Simulation summary

Within r2SCAN + one-dimensional multiphonon theory with HSE06 coupling, a tin dopant on an indium site next to a tungsten dopant on an indium site (Sn_In–W_In) in InGaZnO4 (IGZO) [P2/m] (ordered cations, on the In site with 6 O neighbours (mean 2.19 Å) and the In site with 6 O neighbours (mean 2.19 Å), spin 1 μB at q = +3 and 2 μB at q = +2, metastable configuration at q = +3) (remark: the pair isn't bound at some charges; the repulsion is overstated; such values missed their lab check badly, and real capture can be far faster) is found to have a σp (direct multiphonon, 300 K, q = +2) of 7.8e-24 cm².
Ge on Y's site next to interstitial H in cubic Y2O3 [Ia-3] (in its lowest form at each charge) was studied in HSE (remark: the pair may not be bound; not checked against measurements), where its minimum eigenvalue of the elastic dipole tensor P(q = -2), electron chemical potential at the VBM (positive for a defect that expands the host) equals 6.1 eV, its median eigenvalue of Pij for q = -2 and EF = Ev (positive = lattice expansion) equals 11.2 eV and its maximum eigenvalue of the elastic dipole tensor Pij for q = -2 and EF = E_VBM (positive = expansive) equals 13.4 eV.
Within r2SCAN-D4/SMD//B3LYP-D4, the aqueous cleavage of the Sn-N bond of Sn(OH)3-NHSn(OH)3 (a cluster model of the oxidised surface of a nitride of Sn) by HF2⁻ (3 further explicit waters, etchant at 1 mol/L, a path on which the metal first binds the new group) (remark: this method missed its lab check; the metal has fewer neighbors than in many solids, so may react far more easily than its film; the metal may hold too few waters; ωB97M-V's barriers on metals are below measured ones; forms with a further bridge, which can be much lower, were left out) is found to have an effective activation Gibbs energy at 25 °C (maximum rise above the lowest preceding minimum, reactants included) of 75.3 kJ mol⁻¹ and a log10 of the Eyring rate constant per bond (s⁻¹) at 25 °C and 1 M etchant of -0.4.
An In atom (bonded to 5 O; 3.37 Å from the defect) at an O vacancy (charge 0; the missing O was bonded to 2 Ga and 1 Zn; nearest metals Ga at 1.3 Å, Zn at 1.9 Å, Ga at 2.7 Å, Zn at 2.8 Å and In at 3.4 Å) in amorphous phase of In-Ga-Zn-O with 2:1:2 cation stoichiometry was studied in LAK on r2SCAN geometries (remark: such values missed their lab check, which had only other elements; a learned potential made the glass; includes a lasting rearrangement of the glass), where its ¹¹⁵In NQCC (C_Q) equals -178 MHz.
Within DD-PBE0 + transition-state theory with r2SCAN prefactors, H interstitial in amorphous In-Ga-Zn-O (In:Ga:Zn = 2:1:3) (162-atom supercell, sample 7) (remark: a learned potential made the glass; the activation energy is too high, to judge by measurements) is found to have a log10 of the effective defect diffusivity in cm²/s at 100 °C, Fermi level at the conduction band minimum, including trapping at charge -1 of -21.3, a log10 of the effective defect diffusivity in cm²/s at 200 °C, Fermi level at the conduction band minimum, including trapping at charge -1 of -17.1 and a log10 of the effective defect diffusivity in cm²/s at 300 °C, Fermi level at the conduction band minimum, including trapping at charge -1 of -14.3.
a shorted Pt(111)/w-Al0.67Sc0.33N(0001)/W(110) stack, listed bottom/film/top (8 cation planes thick, ordered alloy with zigzag chains of the rarer cation, fcc Pt and bcc W strained to fit the film, abrupt single-domain model, polarized away from the top interface) was studied in TASK on r2SCAN+rVV10 geometries (remark: not checked against measurements; an electrode reconstructed), where its internal electric field along the film normal (positive along the polarization) equals 7.7 MV/cm.
The reaction O-SiH2(NHtBu)* + N2O → O-SiH(NHtBu)(OH)* + N2 (oxidant's insertion; following O-H* + SiH2(NHtBu)2 → O-SiH2(NHtBu)* + tBuNH2; the grafted Si is bonded to one O of the surface) on (101) face of α-cristobalite (SiO2) bearing 4.9 single silanols (≡Si–OH) per square nanometre (1.63 nm² supercell) was studied in r2SCAN+rVV10, where its post-reaction bond distance R(Si-O) of the newly formed bond equals 1.64 angstrom and its post-reaction bond distance R(H-O) of the newly formed bond equals 0.98 angstrom.
Within CCSD(T) with measured sublimation enthalpies and rev-vdW-DF2's formation energy of the solid, the reaction 5 MoCl4(g) + 29/3 SiH3CH3(g) → Mo5Si3(s) + 20/3 SiHCl3(g) + 67/6 H2(g) + 29/3 CH3(g) is found to have a ΔrH(298 K) of -2.91 eV.
Within optB88-vdW//rev-vdW-DF2, NO adsorbed on Mo(110) precovered with 1.7 PhEt per nm² (1.75 nm² cell, PhEt: ethylbenzene) (remark: the same calculation in rev-vdW-DF2 missed its lab check on clean surfaces; the search may have missed a lower arrangement of the layer) is found to have an E_ads (negative if bound) of -3.90 eV.
An O atom (bonded to 3 In and 1 Zn; 2.29 Å from the defect) at an O vacancy holding one H (charge -1; as H on metal; the missing O was bonded to 4 In; nearest metals In at 1.7 Å, In at 2.4 Å, In at 2.4 Å, In at 2.8 Å and Zn at 3.4 Å) in amorphous oxide of In and Zn in the atomic ratio 5:1 was studied in r²SCAN (remark: not checked against measurements; a learned potential made the glass; metals trap two of the electrons, and in HSE06 such forms are almost never as stable as charge +1; without the cell's charged background, about 0.2 eV higher per unit of positive charge; with the core hole its sign may differ), where its ΔEB(O 1s, initial state) with respect to the pristine-film O average equals -0.20 eV and its initial-state oxygen 1s core-electron binding energy minus that of the same atom without the defect equals 0.24 eV.
the proton-transfer transition state of the gas-phase ligand exchange WCl5 + CH3C(O)OH → W(CH3C(O)O)Cl4 + HCl (S = 1/2 pathway) was studied in ωB97X-D3(BJ), where its H-Cl distance (forming bond) equals 1.29 angstrom and its H–Cl Mayer bond order (forming bond) equals 0.94.
Within DD-PBE0 on HSE06 geometries, a scandium dopant on an aluminum site next to a vacancy on the aluminum sublattice (Sc_Al–V_Al) in wurtzite aluminum nitride (charge -2, spin 1/2, about C1 symmetry, nucleus: N with 3 Al at 1.87 to 1.89 Å, with the most spin) is found to have a ¹⁴N isotropic hyperfine coupling constant of 29.2 MHz, a nitrogen-14 anisotropic hyperfine parameter (A∥ − a)/2 of 37.5 MHz, a ¹⁴N nuclear quadrupole coupling constant of 5.48 MHz and a site spin magnetisation (Voronoi-cell integration) of 0.827 electrons.